Calculations on one NO molecule in low-density SiO2 glass (single-cell bottleneck, center-to-nearest-atom distance 3.23 Å in the pristine glass, closest approach 3.22 Å between N and O) with transition-state theory on r2SCAN+rVV10 (remark: not checked against measurements; the glass is a bond-switching model; the search can miss sites where the gas takes an electron or reacts; the top is approximate, as no saddle converged; uncertain by an order of magnitude or more; a real film may be far more permeable) yield a decimal logarithm of the permeability P (mol m⁻¹ s⁻¹ Pa⁻¹) of that simulation cell in the dilute-gas limit at 25 °C of -10.5, a decimal logarithm of the permeability P (mol m⁻¹ s⁻¹ Pa⁻¹) of that simulation cell in the dilute-gas limit at 200 °C of -11.4, a decimal logarithm of the permeability P (mol m⁻¹ s⁻¹ Pa⁻¹) of that simulation cell in the dilute-gas limit at 400 °C of -11.8 and a decimal logarithm of the permeability P (mol m⁻¹ s⁻¹ Pa⁻¹) of that simulation cell in the dilute-gas limit at 900 °C of -12.1.
With transition-state theory on r2SCAN+rVV10, we obtain for one Ar atom in a-Sc2O3 (at one cell's bottleneck, in a ring of 4 Sc and 4 O atoms, centred 1.98 Å from the nearest atom of the undisturbed glass, closest contact Ar to O 2.38 Å) (remark: not checked against measurements; a learned potential made the glass; bonds of the glass change; a lower path may be missing; uncertain by an order of magnitude or more; a real film may be far more permeable) a decimal logarithm of the permeability P (mol m⁻¹ s⁻¹ Pa⁻¹) of that simulation cell in the dilute-gas limit at 25 °C of -103.2, a decimal logarithm of the permeability P (mol m⁻¹ s⁻¹ Pa⁻¹) of that simulation cell in the dilute-gas limit at 200 °C of -70.4 and a decimal logarithm of the permeability P (mol m⁻¹ s⁻¹ Pa⁻¹) of that simulation cell in the dilute-gas limit at 400 °C of -53.8.
With transition-state theory on r2SCAN+rVV10, we obtain for one N2 molecule in a-Y2Si2O7 (at one cell's bottleneck, in a ring of 3 Y, 2 Si and 5 O atoms, centred 1.74 Å from the nearest atom of the undisturbed glass, closest contact N to O 2.27 Å) (remark: not checked against measurements; a learned potential made the glass; bonds of the glass change; a lower path may be missing; uncertain by an order of magnitude or more; a real film may be far more permeable) a decimal logarithm of the permeability P (mol m⁻¹ s⁻¹ Pa⁻¹) of that simulation cell in the dilute-gas limit at 25 °C of -61.6, a decimal logarithm of the permeability P (mol m⁻¹ s⁻¹ Pa⁻¹) of that simulation cell in the dilute-gas limit at 200 °C of -44.5, a decimal logarithm of the permeability P (mol m⁻¹ s⁻¹ Pa⁻¹) of that simulation cell in the dilute-gas limit at 400 °C of -35.8 and a decimal logarithm of the permeability P (mol m⁻¹ s⁻¹ Pa⁻¹) of that simulation cell in the dilute-gas limit at 900 °C of -26.9.
Calculations on one He atom in a-LaAlO3 (at one cell's bottleneck, in a ring of 2 Al, 2 La and 4 O atoms, centred 1.2 Å from the nearest atom of the undisturbed glass, closest contact He to O 2.18 Å) with transition-state theory on r2SCAN+rVV10 (remark: not checked against measurements; a learned potential made the glass; bonds of the glass change; uncertain by an order of magnitude or more; a real film may be far more permeable) yield a decimal logarithm of the permeability P (mol m⁻¹ s⁻¹ Pa⁻¹) of that simulation cell in the dilute-gas limit at 25 °C of -34.2, a decimal logarithm of the permeability P (mol m⁻¹ s⁻¹ Pa⁻¹) of that simulation cell in the dilute-gas limit at 200 °C of -26.5 and a decimal logarithm of the permeability P (mol m⁻¹ s⁻¹ Pa⁻¹) of that simulation cell in the dilute-gas limit at 400 °C of -22.6.
Calculations on one H2O molecule in a-La2Si2O7 (at one cell's bottleneck, in a ring of 2 La, 4 Si and 6 O atoms, centred 1.7 Å from the nearest atom of the undisturbed glass, closest contact H to O 1.52 Å) with transition-state theory on r2SCAN+rVV10 (remark: not checked against measurements; a learned potential made the glass; for the intact gas, which may also react with the glass; a lower path may be missing; uncertain by an order of magnitude or more; a real film may be far more permeable) yield a decimal logarithm of the permeability P (mol m⁻¹ s⁻¹ Pa⁻¹) of that simulation cell in the dilute-gas limit at 200 °C of -26.6, a decimal logarithm of the permeability P (mol m⁻¹ s⁻¹ Pa⁻¹) of that simulation cell in the dilute-gas limit at 400 °C of -23.5 and a decimal logarithm of the permeability P (mol m⁻¹ s⁻¹ Pa⁻¹) of that simulation cell in the dilute-gas limit at 900 °C of -20.2.
Calculations on one triplet O2 molecule in Si40O70 model of amorphous SiOₓ with x = 1.75 with transition-state theory on r2SCAN+rVV10 (remark: not checked against measurements; the glass is a bond-switching model; the search can miss sites where the gas takes an electron or reacts; uncertain by an order of magnitude or more; a real film may be far more permeable) yield a log10 permeability in mol/(m s Pa) at 200 °C (dilute-gas limit, median of 5 cells) of -23.1, a log10 permeability in mol/(m s Pa) at 400 °C (dilute-gas limit, median of 5 cells) of -20.7 and a log10 permeability in mol/(m s Pa) at 900 °C (dilute-gas limit, median of 5 cells) of -18.1.
Calculations on one Ne atom in a-Zr2Al2O7 (at one cell's bottleneck, in a ring of 4 Al, 1 Zr and 5 O atoms, centred 1.46 Å from the nearest atom of the undisturbed glass, closest contact Ne to O 2.18 Å) with transition-state theory on r2SCAN+rVV10 (remark: not checked against measurements; a learned potential made the glass; bonds of the glass change; uncertain by an order of magnitude or more; a real film may be far more permeable) yield a decimal logarithm of the permeability P (mol m⁻¹ s⁻¹ Pa⁻¹) of that simulation cell in the dilute-gas limit at 25 °C of -61.2, a decimal logarithm of the permeability P (mol m⁻¹ s⁻¹ Pa⁻¹) of that simulation cell in the dilute-gas limit at 200 °C of -43.8 and a decimal logarithm of the permeability P (mol m⁻¹ s⁻¹ Pa⁻¹) of that simulation cell in the dilute-gas limit at 400 °C of -35.0.
With transition-state theory on r2SCAN+rVV10, we obtain for one Ar atom in amorphous Hf2Si2O5N2 (remark: not checked against measurements; a learned potential made the glass; uncertain by an order of magnitude or more; a real film may be far more permeable; in some cells what the saddle joins is unconfirmed, or the top is approximate, as no saddle converged) a log10 permeability in mol/(m s Pa) at 25 °C (dilute-gas limit, median of 5 cells) of -72.0, a log10 permeability in mol/(m s Pa) at 200 °C (dilute-gas limit, median of 5 cells) of -50.8, a log10 permeability in mol/(m s Pa) at 400 °C (dilute-gas limit, median of 5 cells) of -40.0 and a log10 permeability in mol/(m s Pa) at 900 °C (dilute-gas limit, median of 5 cells) of -29.0.
With transition-state theory on r2SCAN+rVV10, we obtain for one HF molecule in borosilicate glass with four B to 15 Si (modelled as Si30B8O72) (at one cell's bottleneck, in a ring of 8 Si and 8 O atoms, centred 2.22 Å from the nearest atom of the undisturbed glass, closest contact H to O 1.70 Å) (remark: not checked against measurements; the glass is a bond-switching model; uncertain by an order of magnitude or more; a real film may be far more permeable) a decimal logarithm of the permeability P (mol m⁻¹ s⁻¹ Pa⁻¹) of that simulation cell in the dilute-gas limit at 200 °C of -14.8, a decimal logarithm of the permeability P (mol m⁻¹ s⁻¹ Pa⁻¹) of that simulation cell in the dilute-gas limit at 400 °C of -14.7 and a decimal logarithm of the permeability P (mol m⁻¹ s⁻¹ Pa⁻¹) of that simulation cell in the dilute-gas limit at 900 °C of -14.5.
With transition-state theory on r2SCAN+rVV10, we obtain for one Cl2 molecule in a-GeS2 (single-cell bottleneck, center-to-nearest-atom distance 2.57 Å in the pristine glass, closest approach 2.83 Å between Cl and S) (remark: not checked against measurements; a learned potential made the glass; may hold only below about 10^3 Pa; for the intact gas, which may also react with the glass; uncertain by an order of magnitude or more; a real film may be far more permeable) a decimal logarithm of the permeability P (mol m⁻¹ s⁻¹ Pa⁻¹) of that simulation cell in the dilute-gas limit at 25 °C of -26.6.